DFT results

crystal & symmetry & case & theory & remark & result \\
\hline
alpha-cristobalite SiO2 (101) surface carrying 4.9 × 10¹⁴ single silanols/cm² & - & band of the rock of CH3 bonded to Hf (mixed with the motion of the slab's own bonds; 3 modes per cell) at the reacting site after the step O-H* + Hf(MeCp)2Me(OMe) → O-Hf(MeCp)Me(OMe)* + MeCpH, A_cell = 1.6 nm² & PBEsol & such values missed their lab check in r2SCAN+rVV10; the product may have lower forms; less sure, as it couples to atoms that were held & harmonic wavenumber (intensity-weighted mean) 530 cm-1 \\
trinickel silicide & Pm-3m & S trapped at a vacancy of Ni, 11 Ni and 1 Si around S, with one Si hop giving V_Si + Si_Ni & r2SCAN & rough, from a coarse k-mesh & relaxation volume 4.3 Å³ \\
N2O(ads) → N2(ads) + O(ads) on Mo(110) at an O precoverage of 10.7 nm⁻² & - & lateral cell area: 1.12 nm² & rev-vdW-DF2 & this method missed its lab check on clean surfaces' barriers; the layer has a lower arrangement that the search missed; the layer rearranges into a higher form than its reference, and a lower one may exist & reverse activation barrier from the separately adsorbed products 3.13 eV; energy of the transition state relative to the gas-phase reactant -1.59 eV \\
bare rutile SnO2(110) & - & ordered monolayer of the amine C12H27N (R-NH2 → RNH2*, R = dodecyl), 4.66 molecules per nm², 2 per cell & r²SCAN+rVV10 on rev-vdW-DF2 geometries & this kind of calculation missed its lab check; sensitive to the slab's thickness; such changes were mostly too negative; not every molecule is bonded to the surface & change in work function on coating (the step in the vacuum level, with no band bending) -2.43 eV \\
amorphous In-Ga oxide (In:Ga = 1:1) & - & Ga atom (neighbours O at 1.81, 1.86 and 1.91 Å; H at 1.54 Å; nearest metal Ga at 2.95 Å; 1.54 Å from the defect) at an O vacancy with one H 3.2 Å away (charge -1; as H on metal; the missing O was bonded to 1 In and 2 Ga; the metals nearest to the vacant site are In at 1.7 Å, Ga at 1.7 Å, Ga at 2.2 Å, Ga at 2.6 Å and Ga at 3.5 Å) & HSE06 ΔSCF on r²SCAN geometries & not checked against measurements; a learned potential made the glass; metals trap two of the electrons, and in HSE06 such forms are almost never as stable as charge +1; includes a lasting rearrangement of the glass; without the cell's charged background, about 0.2 eV higher per unit of positive charge & core-level Ga 2p binding-energy shift (relative to its element's mean in the defect-free film) -0.44 eV \\
wurtzite aluminum nitride & P6_3mc & B-N pair (B_{Al}–N_{i}), charge 0, spin 1/2, about Cs symmetry, nucleus: N with 1 B at 1.64 Å and 3 Al at 1.91 to 1.95 Å, 2.59 Å from the atom with the most spin, mean of 2 alike & HSE06 & - & net p spin on the atom (in its PAW sphere) 0.017 electrons \\
amorphous Al3O3N & - & reaction Al-N + H2 → Al-H + H-N of one molecule with one Al-N bond, at one 1.85 Å bond picked as typical, with the attacked Al bonded to 2 O and 2 N, and the leaving N to 4 Al at angles of 85°, 107° and 125° to the bond & transition-state theory on r²SCAN+rVV10 & not checked against measurements; a learned potential made the glass; other bonds change too; includes the molecule's move from another atom, where it may react more easily; the attacked bond doesn't fully break; no tunnelling or back reaction & log10 of the prefactor in s⁻¹ (including the zero-point term, 25 °C) 14.5; log10 of the prefactor in s⁻¹ (including the zero-point term, 400 °C) 13.7; log10 of the prefactor in s⁻¹ (including the zero-point term, 900 °C) 13.4 \\
β-gallium oxide & C2/m & Pd substituting for Ga (PdGa), q = +1 defects on Ga(oct) sites at 1E20/cm³, excl. free-carrier scattering & HSE06 (partly with r²SCAN force constants) + T-matrix and Boltzmann transport & the same calculation in r2SCAN missed its lab check on dopants that give free carriers; the longest shear waves are probably too slow & mean phonon-defect scattering rate from the mass change alone (1 THz) 0.023 ns⁻¹ \\
Co_i in amorphous LaAlO3 & - & in charge state +2, EF = (E_VBM + E_CBM)/2, averaged over the most favourable site per cell & PBEsol on r²SCAN geometries & not checked against measurements; a learned potential made the glass & solution energy (against bulk Co) 1.88 eV; solution energy (against a free Co atom) -3.94 eV \\
C adatom on Si-precovered (15.6 per nm²), Si-terminated NiSi2(111) & - & lateral cell area: 1.15 nm² & rev-vdW-DF2 & this method missed its lab check on clean surfaces; the surface itself rearranges; an adsorbed state may be short-lived & formation energy (against CH4(g) and H2(g)) 2.98 eV; change in adsorption energy from the clean surface (positive if weaker) -0.20 eV \\
clean W(110) surface & - & C atom (bonded to 3 H and Pt, and to W of the surface) of intact adsorbed Pt(MeCp)Me3, adsorption density 0.88 nm⁻² & r²SCAN on r²SCAN+rVV10 geometries & partly dissociated, with a bond stretched by over 18%; at best metastable, as a reacted form is lower & Bader charge of C (ground state) -0.30 e; Bader charge of C (with the core hole, counting its charge) -1.10 e; adsorbate's gain of Bader electrons with the core hole (which overstates the charge transfer) 0.68 \\
amorphous InGaZnO4 with 6.9 OH/nm² & - & band of the O-H stretch of hydrogen-bonded OH bonded to Ga and In (the lower in wavenumber of 2 such; one mode per cell) at the reacting site after the step O-H* + WF6 → O-WF5* + HF, A_cell = 1.2 nm² & rev-vdW-DF2 & one small patch, and a learned potential made the glass; the product may have lower forms & mean length of the stretching bonds 1.002 Å \\